Calculated properties

transition-state theory on r2SCAN+rVV10 run on SiO2(101) (α-cristobalite, 4.9 single silanols/nm²), reaction O-Zr(NEtMe)3* + NH2 → O-Zr(NEtMe)2(NMeCHMe)* + NH3 (hydrogen abstraction by a radical; following O-H* + Zr(NEtMe)4 → O-Zr(NEtMe)3* + HNEtMe; the grafted Zr is bonded to one O and one OH of the surface), 1.63 nm² cell (remark: not checked against measurements; depends by tenths of an eV on whether the radical is hydrogen-bonded; depends on whether the radical takes a hydrogen bond; the saddle may be that of another motion) finished: common logarithm of the reaction rate in s⁻¹ per open site under 1 Torr of reactant gas at 100 °C = 4.9, common logarithm of the reaction rate in s⁻¹ per open site under 1 Torr of reactant gas at 200 °C = 4.6, common logarithm of the reaction rate in s⁻¹ per open site under 1 Torr of reactant gas at 300 °C = 4.5, common logarithm of the reaction rate in s⁻¹ per open site under 1 Torr of reactant gas at 400 °C = 4.4